Computed values

c-BN, interstitial N, charge +1, spin 1, about D2d symmetry, nucleus: B with 4 N at 1.55 to 1.59 Å, 2.87 Å from the atom with the most spin, mean of 8 alike
functional: HSE06
remark: in a test radical the isotropic part was over 25% off the all-electron value
isotropic hyperfine parameter a for ¹¹B: 0.07 MHz
¹¹B anisotropic hyperfine constant b (A∥ = a + 2b): 0.75 MHz